DFT results

Compound & Symmetry & System & Functional & Remark & net magnetization [μ_B/atom] & lab value \\
\hline
CoLaSb$_{2}$ & P4/nmm & (101)-oriented surface, d$_{slab}$ = 11.9 Å & HSE03 & - & 0.46 & - \\
ErPd2Sn & - & (110) film, about 9 Å thick, with Li for the outermost Er & r²SCAN & doubtful & 0.36 & - \\
Co$_{4}$NiRu & Amm2 & (010)-oriented surface, d$_{slab}$ = 3.8 Å & r²SCAN & - & 1.82 & - \\
FeLiO$_{3}$ & Pnna & (100)-oriented surface, d$_{slab}$ = 9.5 Å & HSE & not the ground state & 0.60 & - \\
bismuth ferrite (BiFeO$_{3}$) & R$\bar{3}$c & - & GGA-PBEsol & - & 0.62 & BiFeO3 (perovskite): saturation moment per atom 0.01 μB (in a saturating field, 5 K, weak ferromagnetism of canted antiferromagnet, epitaxial film, SQUID magnetometry) \\
Bi$_{2}$Ti$_{4}$V & I4/mcm & (101)-oriented surface, d$_{slab}$ = 11.4 Å & GGA-PBEsol & - & 0.08 & - \\
NiCl2 & P63mc & sheet, 2 layers & TASK & - & 0.67 & - \\
Ru4FeAl5 & P4/mmm & (110) surface, 6.3 Å film & r²SCAN & - & 0.35 & - \\